Compound	Symmetry	Theory	Remark	E_f [eV atom⁻¹]
SnGeSi2O8	C2	LDA	-	-2.3
monoclinic HfZrTaSe6	No. 8	optB88-vdW	doubtful: it includes the strain energy of another functional's geometry	-1.2